AlAs, As monovacancy, energetically preferred configuration in each charge state by HSE06 (remark: it may have changed its form; not checked against measurements) -> E_form(ε = -1%) − E_form(ε = 0), uniaxial σ ∥ [110], q = +1, E_F = E_V, lowest-energy orientation 12 meV
β-SiC, complex of a B-for-Si substitution and a B-for-C substitution, energetically preferred configuration in each charge state by HSE06 (remark: it may have changed its form; not checked against measurements) -> E_form(ε = -1%) − E_form(ε = 0), uniaxial σ ∥ [110], q = +1, E_F = E_V, lowest-energy orientation 7 meV